As-for-Si substitution at a Si dangling bond with three N back-bonds near the interface of Si$_3$N$_4$ on polar GaN surfaces, 1.0 Å into the amorphous Si3N4 from interface 2, the N face, (000-1), of GaN against Si3N4; r2SCAN meta-GGA (remark: one site in one model; one charge is only metastable; the glass itself may hold the carrier; includes a wider rearrangement of the stack; the same calculation in HSE06 missed its lab check); +1/0 trap level above the GaN valence band edge -0.13 eV; -1/-2 trap level above the GaN valence band edge 2.83 eV
near-interfacial oxygen vacancy in the Al$_2$O$_3$/Ge(001) system, 6.0 Å into the amorphous Al2O3 from interface 2, the lower (001) face of Ge against Al2O3, at a site bonded to 3 Al; HISS (remark: one site in one model; shallow levels aren't counted; includes a wider rearrangement of the stack; a lower structure may be missing); charge state stable for all Fermi levels in the Ge band gap 2 e
cation-codoped polar orthorhombic ZrO$_2$ containing Ba (3.12% of cation sites) and Mo (3.12% of cation sites), stress-free, one quasi-random Zr30BaMoO64 cell, uniform polarization reversal through the tetragonal structure; r2SCAN meta-GGA (remark: the same calculation in r2SCAN+rVV10 missed its lab check; real films switch at far lower fields); intrinsic switching field from the maximum slope of the energy path, forward 7.4 MV/cm; intrinsic coercive field from max. dE/dP along the path, backward switching 6.6 MV/cm
glassy InGaZnO$_4$, In atom (bonded to 5 O; 3.68 Å from the defect) at an O vacancy with one H 3.5 Å away (charge -1; as H on metal; the missing O was bonded to 3 In and 1 Ga; the metals nearest to the vacant site are In at 1.6 Å, In at 1.8 Å, In at 2.2 Å, Zn at 3.5 Å and Ga at 3.6 Å); HSE06 on r2SCAN geometries (remark: such values missed their lab check, which had only other elements; a learned potential made the glass; metals trap two of the electrons, and in HSE06 such forms are almost never as stable as charge +1); QCC C_Q for In-115 -131 MHz
BN in F-43m, Nb on B's site; r2SCAN meta-GGA (remark: the spin is unsure); unpaired-electron count n$_{unp}$ at a net charge of +2 0.0; unpaired-electron count n$_{unp}$ at a net charge of +1 1; unpaired-electron count n$_{unp}$ at a net charge of 0 2; on-site magnetic moment of Nb in the +1 charge state, integrated over the PAW sphere 0.77 Bohr magnetons; on-site magnetic moment of Nb in the 0 charge state, integrated over the PAW sphere 1.49 Bohr magnetons
wurtzite GaN in P63mc, Li on Ga's site next to Sc on Ga's site, charge 0, spin 1, about Cs symmetry, nucleus: Ga with 4 N at 1.93 to 1.95 Å, 1.95 Å from the atom with the most spin, mean of 2 alike; DD-PBE0 on HSE06 geometries (remark: the isotropic part lacks core polarization); gallium-69 contact hyperfine constant -48.7 MHz; b(⁶⁹Ga) (axial hf term, A∥ = a + 2b) 0.72 MHz
F on O's site in amorphous In-Ga-Zn oxide (In:Ga:Zn = 1:1:2), at an O site originally bonded to In at 2.04 Å, Zn at 2.07 Å, Zn at 2.10 Å, In at 2.17 Å; HISS (remark: a learned potential made the glass; not checked against measurements; one site in one model); Fermi level, counted upwards from the conduction band minimum, at which the ion takes two electrons and parts into a neutral O vacancy and a distant ion (charge +1) 0.08 eV
a 3-atom Sb cluster on hydroxylated α-Al2O3(0001), with 15.3 bridging OH per nm², lowest flat-lying form; r2SCAN+rVV10 (remark: the flat form isn't level); minimum Sb–Sb distance within the cluster 2.75 Å; nearest-neighbour distance to surface O 2.33 Å; net atomic charge summed over the cluster, Bader method 0.01 e; net Hirshfeld spin moment of the cluster 0.8 Bohr magnetons; E$_{adh}$, frozen free-cluster reference (positive = bound) 1.04 eV